Simulation summary

formula & space group & method & result \\
\hline
tetragonal CoAu$_{2}$Zn$_{5}$ & I4/mmm, no. 139 & r2SCAN & Au quadrupolar coupling constant C$_{Q}$ (absolute value) 62.4 MHz; frequency of the uppermost Au NQR line 31.2 MHz \\
tetragonal Cu$_{4}$Au$_{2}$Al & I4/mmm, no. 139 & r2SCAN & Au quadrupolar coupling constant C$_{Q}$ (absolute value) 235 MHz; frequency of the uppermost Au NQR line 119 MHz \\
monoclinic Cr(O$_{2}$)F$_{2}$ & C2/m, no. 12 & r²SCAN+rVV10 & O quadrupolar coupling constant C$_{Q}$ (absolute value) 13.3 MHz; frequency of the uppermost O NQR line 3.70 MHz; zz component of the F electric-field-gradient tensor in its principal axis system -8.61 ×10²¹ V/m²; η of the EFG at F 0.78 \\
orthorhombic SrAuO$_{2}$ & Pmma, no. 51 & r2SCAN & Au quadrupolar coupling constant C$_{Q}$ (absolute value) 400 MHz; frequency of the uppermost Au NQR line 218 MHz \\